Q: What does HSE06 give for monoclinic hafnium titanium oxide (HfTiO) (No. 10) ((1+1) SL) (remark: doubtful: it includes the strain energy of another functional's geometry)?
A: The E_form is -1.84 eV/atom.

Task: estimate the PET-MAD-S 1.6 (machine-learned potential) result for tetragonal lanthanum copper gold germanide (LaCuAuGe2) (No. 119).
Answer: E_form -0.61 eV/atom

Q: What does MS-PBEl give for Ta3FeNi (Cmmm) (1 + 1 superlattice) (remark: doubtful: it includes the strain energy of another functional's geometry)?
A: The E_form is -0.06 eV/atom.

Q: What does SevenNet-0 (machine-learned potential) give for AlGaTe2 (P4/nmm) (2 + 2 superlattice) (remark: doubtful: it relaxed to a cell whose proportions differ from the given one's by over 8%)?
A: The E_form is -0.23 eV/atom.

Q: What does LDA give for tetragonal intermetallic Co4Ag2AlSn (No. 123) ((2+2) SL)?
A: The E_form is 0.11 eV/atom.

When ZnMoO4 (P-1) is measured, the formation enthalpy is -1139.7 kJ/mol.
Task: estimate the PBEsol result for monoclinic zinc molybdenum oxide (No. 13).
Answer: E_form -1.86 eV/atom

Q: What does MS-PBEl give for orthorhombic intermetallic Pt10CdIn (No. 65) ((1+1) SL) (remark: doubtful: it includes the strain energy of another functional's geometry)?
A: The E_form is -0.17 eV/atom.

Task: estimate the AM05 result for orthorhombic Cu1 In1 S1 Se1 (No. 24) ((1+1) SL).
Answer: E_form -0.41 eV/atom

Task: estimate the HSE06 result for tetragonal strontium copper oxide (SrCu2O2) (No. 141).
Answer: E_form -1.47 eV/atom

Task: estimate the PET-OMAD-S (machine-learned potential) result for monoclinic intermetallic VWIr4 (No. 10) ((1+1) SL).
Answer: E_form -0.32 eV/atom

Task: estimate the PET-OMAD-S (machine-learned potential) result for monoclinic hafnium zirconium titanium germanide (HfZrTi2Ge2) (No. 11) ((2+2) SL).
Answer: E_form -0.79 eV/atom

Task: estimate the LAK result for orthorhombic intermetallic TaAl2 (No. 62) (remark: doubtful: it includes the strain energy of another functional's geometry).
Answer: E_form -0.32 eV/atom

Task: estimate the r²SCAN result for monoclinic intermetallic CrIrCo (No. 11).
Answer: E_form 0.07 eV/atom

Q: What does AM05 give for tetragonal intermetallic Zr3CuAuIn (No. 123) ((1+1) SL) (remark: doubtful: it includes the strain energy of another functional's geometry)?
A: The E_form is -0.33 eV/atom.

Task: estimate the SCAN+rVV10 result for tetragonal lanthanum lutetium vanadium oxide (LaLuV2O8) (No. 119) ((1+1) SL) (remark: doubtful: it includes the strain energy of another functional's geometry).
Answer: E_form -3.33 eV/atom

Q: What does r²SCAN give for orthorhombic titanium vanadium molybdenum nitride (TiV2MoN2) (No. 44)?
A: The E_form is -0.94 eV/atom.